Simulation summary

- FeTaNbO$_6$ (space group Cm), spins up-up-down: TASK (remark: doubtful: the run may have ended in a false, metastable or unconverged electronic or spin state) largest local spin magnetic moment μ$_{spin}$ 3.802 Bohr magnetons